Simulation summary

| Crystal | System | Theory | Remark | Result |
|---|---|---|---|---|
| methylated amorphous SiO2 as a model for SiOCH, with 2.8 Si–CH3 nm⁻² and 1.4 OH nm⁻² | reaction benzotriazole → C6H4N3* + H* (by N-H scission, opening one of the surface's Si-O bonds), 1.45 nm² cell, gas at 10 Pa | transition-state theory on r2SCAN+rVV10 | this method missed its lab check on sticking probabilities; one patch of a glass that a learned potential made; the product can fall back, so it assumes a further step that takes 1 s; the slab may have a lower form; with estimated vibrations | log10(net TOF / s⁻¹) at 150 °C, without competing reactions -24.7; log10(net TOF / s⁻¹) at 250 °C, without competing reactions -22.8; log10(net TOF / s⁻¹) at 350 °C, without competing reactions -21.6; log10(net TOF / s⁻¹) at 450 °C, without competing reactions -20.7 |
| Ru(0001) (clean surface) | reaction HfCp(NMe2)3 → C11H22HfN3* + H* (by C-H scission; HfCp(NMe2)3 = (cyclopentadienyl)tris(dimethylamido)hafnium) at a full inhibitor layer of diethyl sulfide (bound by Et2S → C2H5S* + C2H5*; 2.5 per nm²), 1.57 nm² cell, gas at 10 Pa | transition-state theory on rev-vdW-DF2//r2SCAN+rVV10 | not checked against measurements; an unconfirmed saddle; assumes that the H is carried off; the inhibitors move aside, over an unknown barrier; with estimated vibrations | log10(net TOF / s⁻¹) at 150 °C, without competing reactions -11.8; log10(net TOF / s⁻¹) at 250 °C, without competing reactions -10.9; log10(net TOF / s⁻¹) at 350 °C, without competing reactions -10.3 |